Calculated properties

monoclinic hafnium(IV) oxide, hafnium-site osmium, charge -1, spin 1/2, about C1 symmetry, nucleus: O with 3 Hf at 2.07 to 2.12 Å, 2.69 Å from the atom with the most spin | hybrid DFT (HSE06) | ¹⁷O isotropic hyperfine coupling constant: -33.5 MHz | electron–nuclear dipolar coupling constant T for ¹⁷O (A∥ = A_iso + 2T): -7.12 MHz | ¹⁷O C_Q: 1.45 MHz | EFG asymmetry parameter η: 0.48 | atomic spin population (Voronoi partitioning): 0.051 electrons | s-orbital spin population in the atom's PAW sphere: 0.004 electrons
corundum (aluminum(III) oxide), aluminum-site chromium, charge -1, spin 2, about C1 symmetry, nucleus: O with 3 Al at 1.80 to 1.91 Å and 1 Cr at 2.02 Å, 2.02 Å from the atom with the most spin | DD-PBE0 on HSE06 geometries | ¹⁷O isotropic hyperfine coupling constant: -4.43 MHz | electron–nuclear dipolar coupling constant T for ¹⁷O (A∥ = A_iso + 2T): -0.49 MHz | ¹⁷O C_Q: 2.22 MHz | atomic spin population (Voronoi partitioning): 0.060 electrons